Calculated properties

Formula & Symmetry & System & Functional & Remark & Result \\
\hline
Pt2Se3Te & P3m1 & - & rev-vdW-DF2 & - & electronic DOS in a window of about ±0.4 eV centered on the Fermi energy 0.339 states/eV per atom \\
Al2 Ni1 Ru1 & Fm-3m & neutral ruthenium-on-nickel antisite defect, 32 atoms per supercell & r²SCAN+rVV10 & - & electronic DOS in a window of about ±0.4 eV centered on the Fermi energy 0.246 states/eV per atom \\
Al3 In1 La2 & Pmm2 & substitutional zinc on the aluminum site (next to 2 Al and 1 In), 16.7% Zn doping & GGA-PBEsol & - & electronic DOS in a window of about ±0.4 eV centered on the Fermi energy 0.621 states/eV per atom \\
S1 Te1 Ti1 & - & neutral vacant titanium site in a sheet, +3% in-plane biaxial strain, 36-atom supercell & r²SCAN+D3(BJ)-ATM & doubtful & electronic DOS in a window of about ±0.4 eV centered on the Fermi energy 0.231 states/eV per atom \\
InGa3N2As2 & Amm2 & neutral Ga vacancy (site 1 of 2), 32-atom cell & GGA-PBE & - & electronic DOS in a window of about ±0.4 eV centered on the Fermi energy 0.147 states/eV per atom \\
Hf3 Se8 V1 & - & substitutional arsenic on the selenium site (next to 3 Hf) in a sheet, 12.5% As doping & GGA-PBE & doubtful: the cell isn't fully relaxed & electronic DOS in a window of about ±0.4 eV centered on the Fermi energy 0.479 states/eV per atom; DOS spin polarization near E_F 39.55 %; M_tot per cell 0.774 μ_B; max. atomic spin moment m_s 1.020 μ_B \\
TiSSe & P3m1 & - & PBE+D3(BJ) & - & electronic DOS in a window of about ±0.4 eV centered on the Fermi energy 0.283 states/eV per atom \\
Al4 Mg3 & C2/m & - & r²SCAN & - & electronic DOS in a window of about ±0.4 eV centered on the Fermi energy 0.369 states/eV per atom \\
C6 Nb1 Ta5 & P2/m & - & TPSS & - & electronic DOS in a window of about ±0.4 eV centered on the Fermi energy 0.312 states/eV per atom \\
Ag1 Au1 Ca2 Sb4 & P-4m2 & neutral vacant gold site, 32 atoms per supercell & GGA-PBEsol & - & electronic DOS in a window of about ±0.4 eV centered on the Fermi energy 0.509 states/eV per atom \\
B2 NiAl & - & - & GGA-PBEsol & - & electronic DOS in a window of about ±0.4 eV centered on the Fermi energy 0.432 states/eV per atom; highest Gamma-point phonon wavenumber of the calculated cell 359.0 1/cm \\
cubic ReO3 & - & substitutional tantalum on the rhenium site, 25% Ta doping & GGA-PBEsol & - & electronic DOS in a window of about ±0.4 eV centered on the Fermi energy 0.189 states/eV per atom \\
Au & Fm-3m & - & GGA-PBEsol & - & electronic DOS in a window of about ±0.4 eV centered on the Fermi energy 0.328 states/eV per atom \\
Ca1 Cu1 O2 & P4/mmm & - & r²SCAN & - & electronic DOS in a window of about ±0.4 eV centered on the Fermi energy 0.178 states/eV per atom \\
Ga1 In2 Se1 Te2 & P3m1 & substitutional lead on the indium site (next to 6 Te), 12.5% Pb doping & r²SCAN & - & electronic DOS in a window of about ±0.4 eV centered on the Fermi energy 0.367 states/eV per atom \\
In & Im-3m & - & GGA-PBEsol & - & electronic DOS in a window of about ±0.4 eV centered on the Fermi energy 0.463 states/eV per atom \\